trigonal Ga<sub>2</sub>AlPSb<sub>2</sub> (No. 156), uniaxial strain ε = +0.75% along [1-100] by PET-OMat-S (machine-learned potential) -> energy relative to the unstrained cell 0.387 meV/atom, uniaxial stress, positive in tension 0.595 GPa
MoP (P-6m2), +1.5% shear strain between [11-20] and [1-100] by MACE-MPA-0 (machine-learned potential) -> energy relative to the unstrained cell 1.374 meV/atom, shear stress 2.052 GPa